Calculated properties

NiMnV4O12 (C2)
functional: r2SCAN+U
bulk modulus B: 62 GPa

Ta5GeSi2 (I4/mcm, No. 140)
functional: DFT-r2SCAN
bulk modulus B: 225 GPa

ordered In1.5Al0.5O3 (Ia-3, No. 206)
functional: DFT-r2SCAN
bulk modulus B: 181 GPa

La2Al7 (P-3m1, No. 164)
functional: DFT-r2SCAN
bulk modulus B: 73 GPa

Zn16CrHf7O32 (C2/m, No. 12)
functional: DFT-r2SCAN
bulk modulus B: 103 GPa

Gd2Ge2O7 (P1, No. 1)
functional: DFT-r2SCAN
bulk modulus B: 121 GPa

Mn7V5O16 (P-1)
functional: r2SCAN+U
bulk modulus B: 159 GPa

Mn3Si2Se6 (P-31c, No. 163)
functional: r2SCAN+rVV10
bulk modulus B: 50 GPa